r2SCAN run on trigonal ordered Mg0.5Zn0.5O [P3m1, trigonal], T = 300 K finished: wavenumber below which vibrational modes carry 50% of the heat current = 90 cm-1, wavenumber below which vibrational modes carry 90% of the heat current = 240 cm-1
r²SCAN+U run on YCrGeO5 [Pbam], at 600 K finished: wavenumber below which vibrational modes carry 50% of the heat current = 75 cm-1, wavenumber below which vibrational modes carry 90% of the heat current = 252 cm-1
r²SCAN+rVV10 run on monoclinic ZnSnSbP [Cc, monoclinic], T = 600 K finished: wavenumber below which vibrational modes carry 50% of the heat current = 39 cm-1, wavenumber below which vibrational modes carry 90% of the heat current = 82 cm-1
r2SCAN run on tetragonal Ag2BeSnS4 [I-42m, tetragonal], T = 300 K finished: wavenumber below which vibrational modes carry 50% of the heat current = 44 cm-1, wavenumber below which vibrational modes carry 90% of the heat current = 204 cm-1
r2SCAN run on orthorhombic Al5As3Se3 [Pmm2, orthorhombic], T = 300 K finished: wavenumber below which vibrational modes carry 50% of the heat current = 58 cm-1, wavenumber below which vibrational modes carry 90% of the heat current = 127 cm-1
r2SCAN run on hexagonal NaBeAs [P63/mmc, hexagonal], T = 600 K finished: wavenumber below which vibrational modes carry 50% of the heat current = 99 cm-1, wavenumber below which vibrational modes carry 90% of the heat current = 233 cm-1
r2SCAN run on monoclinic NaP4N7 [C2/c, monoclinic], T = 300 K finished: wavenumber below which vibrational modes carry 50% of the heat current = 95 cm-1, wavenumber below which vibrational modes carry 90% of the heat current = 307 cm-1
r2SCAN run on tetragonal ordered LiGa0.5Al0.5Se2 [I-4, tetragonal], T = 600 K finished: wavenumber below which vibrational modes carry 50% of the heat current = 40 cm-1, wavenumber below which vibrational modes carry 90% of the heat current = 97 cm-1